Formula	Method	Remark	Result
MoO(NH₂)(OH)(ad) → MoO(H₂O)(NH)(ad) step on the Mo/N termination of β-Mo₂N(001)	r²SCAN+rVV10//rev-vdW-DF2	the same calculation in rev-vdW-DF2 missed its lab check	barrier height from the adsorbed reactant to the transition state 1.40 eV
gas-phase reaction SiF2(CH3)2 → SiF2CH2 + CH4	optB88-vdW//PBE0-D3(BJ)	not checked against measurements	enthalpy change for the reaction at 298 K 266.8 kJ/mol